Calculated properties

Formula	Case	Theory	Remark	Piezoelectric constant d33 [pm/V]	Piezoelectric constant d31 [pm/V]	Piezoelectric constant d15 [pm/V]	Piezoelectric constant d33,f of a clamped film (along c) [pm/V]
wurtzite AlN with In on 8.33% of the cation sites and Gd on 8.33% of the cation sites	stress-free, one quasi-random Al40In4Gd4N48 cell, single domain	LDA	the same calculation in r2SCAN+rVV10 missed its lab check	7.3	-3.2	-4.5	4.99